DFT results

compound	symmetry	functional	wavenumber of the most intense infrared band [cm^-1]	intensity of the strongest IR band [km/mol]	total integrated IR intensity [km/mol]	max. polar LO freq. [cm^-1]
AgLaSeSrTe<sub>2</sub>	Cmcm, No. 63	r²SCAN+rVV10 and r²SCAN	116	250	1137	177
CuHfInS<sub>3</sub>	Cmcm, No. 63	DFT (r2SCAN)	144	1147	3284	323
Sr-åkermanite (Sr2MgSi2O7)	P-421m	DFT (r2SCAN)	924	1314	6799	1076
alpha-AgSbS2	C2/c	DFT (r2SCAN)	278	288	1159	336
AlCrF<sub>6</sub>	R-3, No. 148	r²SCAN+U and HSE06	592	1352	3182	767
CuZnNiF6	P42nm	r²SCAN+U and HSE06	435	752	2007	553
AsO<sub>5</sub>Sb	C2/c, No. 15	DFT (r2SCAN)	801	1048	4858	962
GdO<sub>12</sub>Y<sub>7</sub>	I2<sub>1</sub>2<sub>1</sub>2<sub>1</sub>, No. 24	r²SCAN and HSE06	358	2101	16782	628
F<sub>6</sub>PdSr	R-3, No. 148	DFT (r2SCAN)	578	820	1694	653
GdO<sub>24</sub>Y<sub>15</sub>	C2, No. 5	r²SCAN and HSE06	359	4124	33579	630
Co<sub>2</sub>MgS<sub>4</sub>	Fd-3m, No. 227	DFT (r2SCAN)	409	296	843	415
GeLi<sub>2</sub>O<sub>3</sub>	Cmc2<sub>1</sub>, No. 36	DFT (r2SCAN)	809	442	3004	903